Relaxed structures from a DFT study of an N vacancy near the interface of Si3N4 on Si(111)

They can include metastable forms and reference structures, such as a clean host or a free molecule. Learned potentials proposed many of the starting structures, and made any amorphous part.

A periodic cell (H25N82Si172, net moment 1 μB), relaxed in r2SCAN:
279
Lattice="11.5491 0 0 0 13.3358 0 -0.9832 0.6514 26.3475" pbc="T T T"
Si 1.608 3.405 0.498
Si 7.423 6.52 0.454
Si 11.134 6.691 0.476
Si 3.611 6.935 0.567
Si 11.219 0.322 0.727
Si 5.272 3.613 0.703
Si 1.785 10.191 0.677
Si 5.675 10.221 0.724
Si 3.485 0.204 0.783
Si 9.313 10.249 0.931
Si 9.339 3.393 1.002
Si 7.49 0.196 1.148
Si 1.64 5.701 1.183
Si 11.311 9.008 1.267
Si 7.467 8.865 1.386
Si 5.44 5.773 1.528
Si 3.683 9.105 1.466
Si 1.569 12.406 1.496
Si 5.463 12.421 1.547
Si 3.483 2.399 1.576
Si 7.255 2.488 1.609
Si 9.315 5.673 1.597
Si 11.322 2.42 1.716
Si 9.432 12.431 1.802
Si 1.676 5.695 3.666
Si 11.328 9.017 3.72
Si 7.454 8.986 3.787
Si 3.643 9.055 3.822
Si 3.563 2.394 3.916
Si 7.391 2.424 3.945
Si 9.355 5.715 3.932
Si 5.518 5.751 3.889
Si 1.635 12.397 3.864
Si 5.491 12.417 3.885
Si 11.312 2.384 4.022
Si 9.434 12.396 4.08
Si 1.696 7.907 4.536
Si 3.571 4.622 4.631
Si 11.322 4.63 4.648
Si 9.401 7.952 4.619
Si 3.579 11.275 4.608
Si 7.429 11.254 4.591
Si 1.676 1.257 4.741
Si 5.49 1.291 4.711
Si 9.337 1.31 4.746
Si 7.422 4.628 4.717
Si 5.533 7.956 4.676
Si 11.337 11.211 4.686
Si 1.705 7.904 6.927
Si -0.245 4.601 7.012
Si 3.599 4.591 7.013
Si 5.531 7.949 7.026
Si 9.389 7.936 6.98
Si -0.222 11.265 7.023
Si 3.607 11.271 6.95
Si 7.427 11.277 6.96
Si 1.69 1.26 7.082
Si 5.524 1.282 7.058
Si 9.353 1.282 7.091
Si 7.453 4.612 7.059
Si -0.225 6.818 7.748
Si 1.705 10.139 7.711
Si 9.36 10.171 7.702
Si 1.664 3.496 7.836
Si 3.617 6.798 7.787
Si 7.45 6.836 7.794
Si 5.518 10.182 7.786
Si -0.252 13.506 7.839
Si 3.621 13.462 7.799
Si 5.541 3.503 7.86
Si 9.371 3.494 7.866
Si 7.423 13.486 7.856
Si 1.714 10.164 10.031
Si 9.361 10.167 10.021
Si -0.215 6.799 10.091
Si 3.649 6.758 10.148
Si 7.437 6.816 10.142
Si 5.529 10.18 10.145
Si 3.648 13.447 10.132
Si 1.66 3.489 10.207
Si 5.585 3.489 10.246
Si 9.365 3.466 10.244
Si -0.239 13.537 10.21
Si 7.43 13.479 10.247
Si -0.24 9.063 10.673
Si 3.625 2.34 10.832
Si 3.597 9 10.789
Si 7.466 9.051 10.845
Si 9.377 5.726 10.873
Si 9.392 12.35 10.878
Si 1.706 12.379 10.875
Si 1.7 5.72 10.972
Si -0.263 2.425 11.123
Si 5.569 5.701 11.097
Si 5.509 12.357 11.089
Si 7.466 2.337 11.17
Si -0.266 9.052 12.953
Si 3.623 2.32 13.129
Si 3.541 9.001 13.087
Si 9.386 5.789 13.192
Si 7.427 9.06 13.167
Si 9.408 12.326 13.2
Si 1.712 12.424 13.215
Si 1.803 5.732 13.344
Si 5.624 5.699 13.537
Si 5.48 12.332 13.516
Si -0.276 2.553 13.564
Si 7.495 2.294 13.657
Si 1.567 7.992 13.931
Si 9.398 8.029 13.867
Si -0.168 11.214 13.868
Si 1.681 1.337 14.04
Si 5.471 8.043 13.994
Si 7.492 11.227 14.021
Si 3.67 4.448 14.075
Si 3.504 11.107 14.055
Si -0.225 5.024 14.213
Si 9.554 1.044 14.298
Si 5.337 1.208 14.342
Si 7.668 4.649 14.344
Si 1.466 10.03 15.529
H 7.655 11.046 15.497
N 9.755 8.246 15.575
N 5.388 8.571 15.644
N 3.523 3.876 15.686
N 1.138 8.325 15.701
N 3.141 10.452 15.722
N 0.136 11.157 15.671
N 1.952 1.43 15.755
H 7.086 2.171 15.81
N -0.512 5.887 15.818
H 9.438 9.138 15.942
N 9.853 13.553 15.861
N 8.108 4.836 16.044
N 4.779 1.237 16.066
Si 3.337 2.239 16.317
Si -0.35 7.644 16.302
H 6.07 8.121 16.253
H 1.537 0.758 16.403
Si 4.343 9.523 16.614
H -0.281 3.224 16.693
Si 9.74 5.054 16.652
Si -0.607 12.35 16.671
N 7.143 2.275 16.823
N 10.289 3.426 16.861
Si 8.761 13.363 17.203
Si 7.103 3.974 17.26
Si 4.016 4.408 17.272
N 7.036 13.028 17.276
Si 5.934 1.165 17.381
N 5.623 4.647 17.497
H 3.184 7.655 17.531
H 8.272 8.007 17.536
H 3.228 12.053 17.478
H 1.978 5.447 17.658
N 5.231 10.545 17.656
N 9.644 11.902 17.689
N 3.644 8.521 17.807
N 0.613 12.953 17.768
N 3.251 2.887 17.89
N 2.916 5.537 18.035
N -0.62 8.316 18.023
Si 6.58 11.522 18.036
N 9.638 5.918 18.149
Si 9.65 2.738 18.283
H 0.197 13.727 18.29
N 9.379 1.059 18.429
Si 9.357 7.554 18.395
N 3.026 11.836 18.449
N 8.191 3.668 18.634
N 7.816 10.399 18.562
Si 1.369 11.782 18.83
N 5.105 1.443 19.02
H 10.011 5.438 18.962
Si 0.117 9.564 19.062
Si 4.404 11.091 19.14
H 0.17 3.501 19.166
Si 9.203 11.241 19.177
Si 4.443 8.364 19.312
N -0.601 2.904 19.437
N 6.14 8.118 19.369
N 5.782 12.089 19.439
H 7.321 1.124 19.54
Si 3.744 2.572 19.457
Si 3.049 5.588 19.746
Si 7.334 9.277 19.698
Si 8.671 0.7 19.941
H 1.676 1.605 19.945
N 8.499 7.817 19.996
N 10.285 10.186 20.065
Si 7.784 4.197 20.175
N 3.695 7.123 20.158
Si 5.537 13.59 20.177
N 4.043 4.175 20.275
N 6.599 5.432 20.285
N 1.217 9.08 20.343
N 4.149 9.791 20.289
N 8.552 12.365 20.335
N 2.435 1.988 20.504
N 1.492 6.144 20.525
Si 6.857 7.027 20.467
N 1.459 12.024 20.545
Si 2.186 7.72 20.82
H 9.094 7.925 20.824
N 9.276 4.545 20.936
Si 10.371 3.178 21.005
N 9.159 1.84 21.155
N 6.757 3.252 21.223
Si 5.492 4.433 21.217
N 7.192 9.961 21.238
N 4.349 12.987 21.291
Si 1.366 10.514 21.438
N 6.554 0.663 21.562
Si 7.731 11.574 21.746
Si 2.76 12.529 21.668
N 0.324 3.941 21.785
Si 10.193 10.127 21.828
Si 0.644 5.601 21.899
Si 7.594 1.976 21.966
Si 3.774 9.646 22.046
N 6.548 7.371 22.141
Si 2.072 1.972 22.218
N 2.705 8.274 22.379
N 2.763 10.946 22.371
Si 9.419 5.057 22.527
N 10.691 6.236 22.525
Si 6.608 8.988 22.566
N 0.139 10.432 22.559
N 9.108 11.201 22.643
Si 5.478 13.163 22.585
N 9.589 8.723 22.797
N 2.415 13.695 22.807
N 5.177 5.013 22.864
N 6.508 11.908 23.026
H 2.588 5.492 23.099
N 5.076 9.54 23.089
N 0.594 1.946 23.191
N 3.33 2.717 23.25
N 8.044 5.513 23.327
N 1.67 5.896 23.284
N 9.948 3.637 23.409
Si 6.452 6.13 23.386
Si 0.099 3.553 23.491
N 7.805 1.922 23.662
Si 10.467 7.492 23.669
Si 1.962 7.553 23.781
Si 8.894 9.952 23.834
N 4.96 0.602 24.028
Si 3.297 1.107 24.049
Si 4.388 3.879 24
N 7.277 9.554 24.109
Si 5.925 10.665 24.087
N 0.414 8.211 24.163
Si 0.189 9.947 24.215
Si 6.356 1.557 24.566
Si 9.118 2.685 24.583
Si 0.58 1.731 24.9
N 5.606 3.02 24.871
N 10.172 10.192 24.941
Si 8.341 5.71 25.009
H 3.907 7.974 24.962
H 2.052 11.168 24.992
N 9.669 6.881 25.142
N 0.628 3.509 25.167
H 6.291 3.696 25.206
N 6.72 6.464 25.153
N 2.96 7.67 25.171
H 4.926 12.273 25.229
N 10.346 1.482 25.347
H 3.324 5.565 25.325
N 1.143 10.834 25.289
H 10.145 11.127 25.332
N 2.157 1.023 25.396
N 3.858 4.706 25.392
N 5.029 11.268 25.384
N 8.53 4.044 25.599
H 7.67 13.351 25.594
H 8.134 11.297 25.843
N 7.078 0.791 25.864

A periodic cell (H25N82Si172, charge +1), relaxed in HSE06:
279
Lattice="11.5491 0 0 0 13.3358 0 -0.9832 0.6514 26.3475" pbc="T T T"
Si 1.614 3.397 0.496
Si 7.436 6.506 0.453
Si 11.144 6.688 0.468
Si 3.615 6.927 0.559
Si 11.227 0.317 0.723
Si 5.284 3.604 0.703
Si 1.781 10.184 0.658
Si 5.686 10.21 0.716
Si 3.492 0.195 0.778
Si 9.32 10.238 0.927
Si 9.355 3.385 0.987
Si 7.494 0.189 1.149
Si 1.645 5.694 1.184
Si 11.315 9 1.265
Si 7.475 8.852 1.386
Si 5.446 5.766 1.522
Si 3.684 9.101 1.451
Si 1.574 12.399 1.489
Si 5.469 12.409 1.548
Si 3.489 2.391 1.572
Si 7.267 2.482 1.603
Si 9.329 5.663 1.588
Si 11.332 2.413 1.714
Si 9.438 12.425 1.796
Si 1.675 5.692 3.665
Si 11.329 9.013 3.717
Si 7.453 8.98 3.788
Si 3.64 9.053 3.812
Si 3.562 2.391 3.916
Si 7.392 2.42 3.941
Si 5.517 5.749 3.885
Si 9.357 5.71 3.927
Si 1.634 12.396 3.86
Si 5.49 12.409 3.887
Si 11.311 2.381 4.023
Si 9.433 12.391 4.077
Si 1.696 7.904 4.533
Si 3.571 4.621 4.631
Si 11.322 4.628 4.649
Si 9.402 7.947 4.615
Si 7.428 11.247 4.593
Si 3.575 11.27 4.607
Si 1.675 1.255 4.741
Si 5.49 1.286 4.709
Si 9.335 1.304 4.745
Si 7.421 4.625 4.711
Si 5.528 7.954 4.672
Si 11.337 11.208 4.683
Si 1.7 7.903 6.927
Si -0.25 4.602 7.015
Si 3.594 4.594 7.017
Si 5.522 7.949 7.024
Si 9.385 7.934 6.979
Si -0.228 11.264 7.023
Si 3.597 11.269 6.952
Si 7.42 11.272 6.967
Si 1.683 1.263 7.086
Si 5.518 1.279 7.061
Si 9.344 1.278 7.092
Si 7.447 4.61 7.055
Si 1.696 10.137 7.714
Si 9.357 10.166 7.707
Si 1.659 3.501 7.842
Si -0.23 6.82 7.753
Si 3.61 6.802 7.794
Si 7.443 6.835 7.787
Si 5.506 10.18 7.79
Si -0.258 13.505 7.839
Si 3.612 13.461 7.8
Si 5.535 3.503 7.858
Si 9.365 3.492 7.862
Si 7.415 13.48 7.863
Si 1.699 10.167 10.038
Si 9.355 10.163 10.03
Si -0.226 6.803 10.1
Si 7.425 6.816 10.135
Si 3.632 13.451 10.136
Si 1.652 3.499 10.217
Si 5.574 3.492 10.244
Si 9.353 3.465 10.239
Si 3.637 6.767 10.162
Si 5.509 10.179 10.152
Si -0.251 13.54 10.211
Si 7.413 13.472 10.259
Si -0.245 9.064 10.701
Si 3.614 2.345 10.837
Si 3.574 9.01 10.815
Si 7.45 9.05 10.837
Si 9.363 5.724 10.867
Si 9.384 12.346 10.885
Si 1.69 12.379 10.881
Si 1.69 5.734 10.991
Si -0.273 2.429 11.12
Si 5.559 5.704 11.098
Si 5.482 12.353 11.101
Si 7.454 2.335 11.163
Si -0.271 9.05 12.991
Si 3.611 2.335 13.136
Si 3.505 9.021 13.128
Si 9.365 5.787 13.187
Si 7.402 9.065 13.156
Si 9.39 12.322 13.212
Si 1.672 12.437 13.225
Si 1.787 5.754 13.375
Si 5.613 5.703 13.538
Si 5.43 12.328 13.535
Si 7.48 2.291 13.64
Si -0.288 2.558 13.559
Si 9.368 8.026 13.868
Si -0.191 11.215 13.9
Si 1.672 1.352 14.048
Si 1.555 8.01 14.006
Si 5.449 8.048 13.997
Si 7.456 11.228 14.021
Si 3.659 4.461 14.089
Si 3.43 11.119 14.115
Si -0.248 5.023 14.208
Si 9.544 1.049 14.29
Si 5.326 1.216 14.345
Si 7.655 4.637 14.342
H 7.626 11.039 15.494
N 9.694 8.223 15.584
N 5.376 8.603 15.64
N 3.536 3.878 15.697
N 0.161 11.171 15.691
N 1.961 1.439 15.756
H 7.118 2.126 15.811
N -0.537 5.876 15.818
N 1.063 8.387 15.753
N 3.038 10.411 15.768
N 9.846 13.561 15.857
N 8.111 4.793 16.036
H 9.374 9.111 15.954
N 4.787 1.243 16.071
Si 1.392 10.039 16.143
H 6.102 8.216 16.237
Si 3.346 2.245 16.319
Si -0.419 7.613 16.299
H 1.501 0.819 16.418
Si 4.326 9.522 16.623
H -0.263 3.219 16.71
Si 9.729 5.022 16.656
Si 10.924 12.372 16.662
N 7.181 2.229 16.822
N 10.309 3.412 16.888
Si 8.747 13.377 17.2
Si 7.125 3.931 17.261
Si 4.039 4.392 17.284
N 7.033 13.014 17.27
Si 5.939 1.156 17.383
N 5.647 4.593 17.502
H 3.223 7.62 17.537
H 8.221 7.97 17.534
H 3.353 12.203 17.498
H 2.017 5.436 17.664
N 5.218 10.549 17.659
N 9.636 11.901 17.666
N 3.624 8.517 17.809
N 0.587 12.981 17.778
N 3.256 2.883 17.896
N 2.953 5.54 18.037
N -0.67 8.247 18.016
Si 6.593 11.509 18.029
N 9.606 5.88 18.151
Si 9.667 2.721 18.307
H 0.133 13.718 18.324
N 9.398 1.039 18.438
Si 9.302 7.506 18.393
N 3.106 11.952 18.448
N 7.825 10.374 18.539
N 8.202 3.635 18.639
Si 1.465 11.902 18.798
N 5.116 1.433 19.015
H 9.97 5.404 18.968
Si 0.099 9.456 19.022
Si 9.207 11.229 19.149
H 0.141 3.527 19.2
Si 4.432 11.108 19.157
Si 4.441 8.371 19.311
N 6.132 8.107 19.364
N 5.822 12.076 19.445
H 7.323 1.105 19.52
Si 3.758 2.565 19.459
N -0.588 2.88 19.466
Si 3.074 5.581 19.75
Si 7.333 9.261 19.684
Si 8.672 0.681 19.943
H 1.613 1.826 19.931
N 8.485 7.803 19.991
N 10.329 10.184 20.01
Si 7.795 4.176 20.178
N 3.705 7.126 20.157
Si 5.564 13.585 20.168
N 4.063 4.171 20.273
N 6.615 5.417 20.289
N 1.233 9.071 20.285
N 4.138 9.8 20.274
N 8.56 12.341 20.315
N 2.441 1.98 20.501
N 1.512 6.133 20.523
Si 6.844 7.015 20.471
N 1.473 12.007 20.501
Si 2.197 7.71 20.809
H 9.079 7.91 20.818
N 9.289 4.531 20.931
Si 10.371 3.157 21.037
N 9.159 1.82 21.155
N 6.767 3.238 21.223
Si 5.509 4.422 21.223
N 7.191 9.945 21.217
N 4.364 12.976 21.268
Si 1.371 10.497 21.397
N 6.573 0.648 21.552
Si 2.772 12.535 21.649
Si 7.731 11.555 21.723
N 0.345 3.928 21.789
Si 10.206 10.108 21.794
Si 0.663 5.588 21.901
Si 7.603 1.963 21.971
Si 3.769 9.651 22.036
N 6.543 7.359 22.14
Si 2.081 1.976 22.218
N 2.756 10.951 22.335
N 2.682 8.295 22.36
Si 9.433 5.047 22.521
N -0.841 6.217 22.524
Si 6.603 8.979 22.548
N 0.149 10.415 22.521
N 9.117 11.177 22.602
Si 5.488 13.152 22.573
N 9.603 8.706 22.758
N 2.432 13.696 22.79
N 5.197 4.995 22.868
N 6.517 11.893 23.002
H 2.606 5.495 23.106
N 5.074 9.541 23.069
N 0.608 1.936 23.191
N 3.341 2.71 23.255
N 8.065 5.515 23.322
N 1.687 5.9 23.274
N 9.954 3.602 23.372
Si 6.469 6.116 23.39
Si 0.107 3.54 23.49
N 7.811 1.907 23.664
Si 10.474 7.481 23.658
Si 1.961 7.553 23.773
Si 8.898 9.931 23.794
Si 3.307 1.102 24.044
Si 4.404 3.866 24.006
N 4.97 13.925 24.011
N 0.415 8.209 24.142
N 7.281 9.543 24.077
Si 5.935 10.657 24.071
Si 0.181 9.94 24.189
Si 6.363 1.539 24.567
Si 9.132 2.671 24.577
Si 0.593 1.728 24.901
N 5.609 2.997 24.881
N 10.163 10.169 24.909
Si 8.36 5.705 25.006
H 3.893 8.001 24.955
H 2.02 11.19 24.969
N 9.682 6.879 25.134
N 0.628 3.506 25.161
H 6.289 3.67 25.228
N 6.74 6.456 25.15
N 2.959 7.664 25.161
H 4.952 12.259 25.224
N 10.358 1.479 25.345
H 3.383 5.58 25.322
N 1.125 10.831 25.269
H 10.127 11.088 25.327
N 2.167 1.016 25.391
N 3.885 4.705 25.392
N 5.054 11.256 25.377
N 8.556 4.038 25.585
H 7.669 13.33 25.605
H 8.144 11.275 25.836
N 7.077 0.771 25.864

A periodic cell (H25N82Si172, net moment 1 μB), relaxed in HSE06:
279
Lattice="11.5491 0 0 0 13.3358 0 -0.9832 0.6514 26.3475" pbc="T T T"
Si 1.615 3.406 0.498
Si 7.436 6.513 0.452
Si 11.143 6.69 0.471
Si 3.614 6.93 0.558
Si 11.23 0.324 0.72
Si 5.285 3.611 0.702
Si 1.783 10.187 0.661
Si 5.683 10.217 0.716
Si 3.492 0.205 0.783
Si 9.318 10.245 0.928
Si 9.352 3.391 0.996
Si 7.498 0.197 1.147
Si 1.645 5.7 1.189
Si 11.313 9.005 1.26
Si 7.473 8.859 1.384
Si 5.446 5.771 1.523
Si 3.684 9.104 1.453
Si 1.575 12.403 1.488
Si 5.471 12.417 1.545
Si 3.49 2.4 1.575
Si 7.265 2.488 1.607
Si 9.327 5.669 1.593
Si 11.332 2.418 1.715
Si 9.441 12.431 1.795
Si 1.678 5.693 3.667
Si 11.33 9.014 3.713
Si 7.455 8.982 3.785
Si 3.643 9.052 3.812
Si 3.566 2.393 3.916
Si 7.394 2.421 3.943
Si 9.358 5.712 3.929
Si 5.519 5.75 3.885
Si 1.637 12.396 3.857
Si 5.493 12.413 3.883
Si 11.314 2.382 4.022
Si 9.437 12.393 4.075
Si 1.697 7.906 4.534
Si 3.574 4.621 4.631
Si 11.324 4.628 4.65
Si 9.404 7.949 4.615
Si 7.431 11.25 4.588
Si 3.579 11.272 4.604
Si 1.678 1.254 4.739
Si 5.492 1.287 4.711
Si 9.339 1.305 4.745
Si 7.423 4.626 4.714
Si 5.532 7.955 4.672
Si 11.341 11.208 4.681
Si 1.703 7.902 6.925
Si 3.603 11.268 6.947
Si -0.246 4.598 7.014
Si 3.598 4.588 7.014
Si 5.527 7.947 7.022
Si 9.388 7.933 6.977
Si -0.222 11.262 7.019
Si 7.425 11.273 6.96
Si 1.688 1.259 7.082
Si 5.522 1.277 7.06
Si 9.35 1.276 7.091
Si 7.452 4.607 7.057
Si -0.227 6.817 7.75
Si 1.702 10.136 7.711
Si 9.36 10.167 7.699
Si 1.663 3.494 7.84
Si 3.614 6.795 7.787
Si 7.447 6.832 7.787
Si 5.513 10.179 7.786
Si -0.253 13.502 7.838
Si 3.618 13.459 7.8
Si 5.539 3.499 7.861
Si 9.369 3.488 7.865
Si 7.42 13.479 7.862
Si 1.708 10.162 10.033
Si 9.361 10.163 10.018
Si -0.221 6.799 10.095
Si 3.641 6.756 10.149
Si 7.43 6.811 10.134
Si 5.517 10.174 10.146
Si 3.639 13.444 10.134
Si 1.656 3.488 10.213
Si 5.58 3.485 10.247
Si 9.36 3.458 10.243
Si -0.243 13.533 10.21
Si 7.421 13.467 10.256
Si -0.242 9.063 10.687
Si 3.62 2.337 10.839
Si 3.585 8.996 10.798
Si 7.461 9.047 10.831
Si 9.369 5.719 10.866
Si 9.391 12.343 10.883
Si 1.699 12.373 10.884
Si 1.694 5.721 10.979
Si -0.267 2.42 11.127
Si 5.563 5.699 11.095
Si 5.492 12.348 11.098
Si 7.46 2.329 11.169
Si -0.258 9.049 12.97
Si 3.617 2.324 13.14
Si 3.519 9.001 13.102
Si 7.423 9.06 13.149
Si 9.374 5.781 13.186
Si 9.414 12.309 13.208
Si 1.689 12.421 13.225
Si 1.791 5.747 13.356
Si 5.617 5.7 13.535
Si 5.437 12.312 13.527
Si -0.28 2.548 13.569
Si 7.489 2.28 13.651
Si 9.39 8.023 13.862
Si -0.172 11.201 13.911
Si 1.561 8 13.974
Si 5.467 8.049 13.985
Si 7.472 11.227 14.009
Si 1.68 1.336 14.053
Si 3.661 4.455 14.082
Si 3.447 11.086 14.095
Si -0.239 5.021 14.209
Si 9.551 1.03 14.296
Si 5.331 1.201 14.348
Si 7.659 4.636 14.34
H 7.637 11.041 15.483
N 9.71 8.221 15.575
N 5.416 8.609 15.624
N 3.534 3.877 15.692
N 1.086 8.355 15.681
N 3.083 10.384 15.713
N 0.167 11.147 15.671
N 1.965 1.429 15.762
H 7.095 2.157 15.817
N -0.531 5.881 15.807
H 9.401 9.116 15.937
N 9.845 13.537 15.857
N 8.102 4.816 16.034
N 4.79 1.239 16.071
H 6.139 8.214 16.219
Si 1.43 10.002 16.221
Si 3.35 2.241 16.319
Si -0.382 7.635 16.286
H 1.53 0.783 16.42
Si 4.347 9.524 16.598
H -0.279 3.242 16.705
Si 9.725 5.052 16.651
Si -0.607 12.338 16.66
N 7.156 2.263 16.828
N 10.291 3.432 16.872
Si 8.762 13.357 17.207
Si 7.11 3.962 17.26
Si 4.028 4.402 17.28
N 7.037 13.027 17.285
Si 5.941 1.164 17.389
N 5.634 4.63 17.502
H 3.237 7.621 17.526
H 8.252 8.038 17.542
H 3.215 12.076 17.497
N 5.216 10.556 17.649
H 1.997 5.446 17.663
N 9.643 11.896 17.685
N 3.672 8.502 17.79
N 0.601 12.954 17.768
N 3.264 2.887 17.894
N 2.933 5.537 18.037
N -0.636 8.325 18.006
Si 6.573 11.525 18.04
N 9.621 5.934 18.134
Si 9.652 2.736 18.289
H 0.151 13.703 18.297
N 9.383 1.054 18.43
Si 9.346 7.571 18.384
N 3.007 11.83 18.458
N 8.198 3.669 18.633
N 7.807 10.402 18.559
Si 1.35 11.792 18.846
N 5.112 1.445 19.024
H 9.962 5.447 18.956
Si 0.13 9.584 19.023
Si 4.392 11.091 19.135
H 0.162 3.501 19.169
Si 9.199 11.236 19.174
Si 4.45 8.369 19.307
N -0.601 2.899 19.442
N 6.143 8.117 19.376
N 5.769 12.088 19.439
H 7.319 1.138 19.534
Si 3.759 2.581 19.461
Si 3.06 5.595 19.747
Si 7.337 9.276 19.695
Si 8.665 0.7 19.94
H 1.69 1.63 19.958
N 8.497 7.821 19.992
N 10.277 10.174 20.052
Si 7.791 4.192 20.177
N 3.695 7.134 20.153
Si 5.538 13.589 20.179
N 4.055 4.185 20.277
N 6.613 5.433 20.294
N 1.233 9.099 20.304
N 4.145 9.791 20.281
N 8.546 12.363 20.33
N 2.455 2.001 20.515
N 1.502 6.151 20.522
Si 6.865 7.029 20.471
N 1.459 12.049 20.556
Si 2.186 7.733 20.804
H 9.094 7.933 20.816
N 9.281 4.544 20.935
Si 10.372 3.177 21.008
N 9.161 1.841 21.151
N 6.762 3.251 21.221
Si 5.504 4.438 21.22
N 7.193 9.959 21.232
N 4.354 12.996 21.297
Si 1.364 10.521 21.419
N 6.566 0.66 21.557
Si 7.731 11.57 21.739
Si 2.764 12.538 21.672
N 0.322 3.946 21.782
Si 10.19 10.116 21.811
Si 0.648 5.605 21.891
Si 7.601 1.976 21.964
Si 3.768 9.649 22.035
N 6.557 7.369 22.145
Si 2.094 1.981 22.227
N 2.686 8.287 22.368
N 2.76 10.95 22.358
Si 9.432 5.054 22.525
N 10.697 6.235 22.523
N 0.138 10.417 22.541
Si 6.606 8.989 22.556
N 9.11 11.193 22.631
Si 5.486 13.168 22.584
N 9.589 8.718 22.788
N 2.433 13.705 22.816
N 5.197 5.009 22.87
N 6.51 11.905 23.015
H 2.586 5.491 23.101
N 5.073 9.542 23.075
N 0.618 1.961 23.194
N 3.349 2.722 23.262
N 8.061 5.514 23.329
N 1.67 5.897 23.275
N 9.956 3.629 23.4
Si 6.47 6.128 23.388
Si 0.107 3.562 23.488
N 7.814 1.923 23.661
Si 10.465 7.489 23.666
Si 1.954 7.553 23.771
Si 8.891 9.946 23.817
N 4.976 0.604 24.03
Si 4.411 3.88 24.007
Si 3.313 1.117 24.056
N 7.273 9.555 24.095
Si 5.925 10.664 24.074
N 0.41 8.208 24.157
Si 0.175 9.94 24.199
Si 6.37 1.557 24.569
Si 9.132 2.683 24.582
Si 0.598 1.748 24.902
N 5.618 3.016 24.886
N 10.161 10.178 24.933
Si 8.356 5.707 25.009
H 3.887 7.996 24.951
H 2.022 11.181 24.969
N 9.679 6.878 25.143
N 0.632 3.522 25.166
H 6.301 3.689 25.225
N 6.738 6.462 25.154
N 2.954 7.658 25.162
H 4.938 12.267 25.224
N 10.363 1.491 25.346
H 3.383 5.59 25.324
N 1.127 10.829 25.276
H 10.135 11.108 25.332
N 2.169 1.035 25.401
N 3.886 4.714 25.395
N 5.042 11.264 25.38
N 8.545 4.042 25.597
H 7.673 13.346 25.602
H 8.138 11.289 25.84
N 7.092 0.794 25.867
